DFT results

The reaction Ru(tmm)(CO)3 → RuC7H6O3* (in which the surface's O-H bond parts; Ru(tmm)(CO)3 = tricarbonyl(trimethylenemethane)ruthenium) at a full inhibitor layer of (dimethylamino)trimethylsilane (bound by SiMe3(NMe2) + H* → SiC3H9* + C2H7N; 3.1 per nm²), less one molecule per cell, on hydroxylated monoclinic HfO2(-111), with 2.3 terminal OH and 2.3 bridging OH per nm² (1.31 nm² cell) was studied in r2SCAN+rVV10 (remark: the reference layer relaxed to a lower form), where its r‡(C–O) for the reacting atoms equals 1.98 Å and its r‡(O–H) for the reacting atoms equals 3.14 Å.